Computed values

According to harmonic transition-state theory on r2SCAN+rVV10//rev-vdW-DF2, bond scission in cyclo[C(C(CH2)2)CHCHC(CH3)CHCH]* that forms cyclo[C(C(CH2)2)CCHC(CH3)CHCH]* and an adatom of H on Ru(10-15) (remark: the same calculation in rev-vdW-DF2 missed its lab check on barriers) has a log10 of the forward rate constant in s⁻¹ at 200 °C of 8.1, a log10 of the forward rate constant in s⁻¹ at 300 °C of 8.8, a log10 of the forward rate constant in s⁻¹ at 400 °C of 9.4 and a 300 °C reverse rate constant per site at unit coverages, log10(k/s⁻¹) of 5.6.
According to harmonic transition-state theory on rev-vdW-DF2, the surface reaction Mo(CH2CHCH2)2_ads → Mo(CH2CHCH2)_ads + CH2CHCH2_ads over Mo(110) (remark: this method missed its lab check on barriers) has a log10 of the forward rate constant in s⁻¹ at 200 °C of 2.2, a log10 of the forward rate constant in s⁻¹ at 300 °C of 4.2, a log10 of the forward rate constant in s⁻¹ at 400 °C of 5.5 and a 300 °C reverse rate constant per site at unit coverages, log10(k/s⁻¹) of 6.9.
At the harmonic transition-state theory on r2SCAN+rVV10//rev-vdW-DF2 level, the dissociation of BOC(CH3)(CHC(CH3)(O))* into acac* and B* on Ir(111) (acac: acetylacetonate) (remark: the same calculation in rev-vdW-DF2 missed its lab check on barriers) shows a log10 of the forward rate constant in s⁻¹ at 200 °C of -4.6, a log10 of the forward rate constant in s⁻¹ at 300 °C of -1.3, a log10 of the forward rate constant in s⁻¹ at 400 °C of 0.9 and a 300 °C reverse rate constant per site at unit coverages, log10(k/s⁻¹) of 6.5.
According to harmonic transition-state theory on rev-vdW-DF2, the dissociation of adsorbed CH3NH2 into adsorbed CH2NH2 and H on Rh(111) (remark: this method missed its lab check on barriers) has a log10 of the forward rate constant in s⁻¹ at 200 °C of 5.8, a log10 of the forward rate constant in s⁻¹ at 300 °C of 6.9, a log10 of the forward rate constant in s⁻¹ at 400 °C of 7.7, a 300 °C reverse rate constant per site at unit coverages, log10(k/s⁻¹) of 5.7 and a log₁₀ of the surface reaction probability per collision from the gas phase at 300 °C of 0.0.
According to harmonic transition-state theory on r2SCAN+rVV10//rev-vdW-DF2, the reaction Al(CH3)3* → Al(CH3)2* + CH3* on Al/Ni-terminated NiAl(110) precovered with 2.4 acac per nm² (1.64 nm² cell, acac: acetylacetonate) (remark: the same calculation in rev-vdW-DF2 missed its lab check on clean surfaces' barriers; may be too fast, as any rise to the separated fragments isn't counted) has a log10 of the forward rate constant in s⁻¹ at 200 °C of 11.3, a log10 of the forward rate constant in s⁻¹ at 300 °C of 11.6, a log10 of the forward rate constant in s⁻¹ at 400 °C of 11.8 and a log10 of the probability of reaction per impinging gas molecule at 300 °C, provided the layer does not block it of -1.5.
At the harmonic transition-state theory on r2SCAN+rVV10//rev-vdW-DF2 level, the surface reaction SiH4_ads → SiH3_ads + H_ads on NiSi(010) terminated by both Ni and Si atoms (axis convention b < a < c) (remark: the same calculation in rev-vdW-DF2 missed its lab check on barriers) shows a log10 of the forward rate constant in s⁻¹ at 200 °C of 11.6, a log10 of the forward rate constant in s⁻¹ at 300 °C of 11.9, a log10 of the forward rate constant in s⁻¹ at 400 °C of 12.1 and a log₁₀ of the surface reaction probability per collision from the gas phase at 300 °C of 0.0.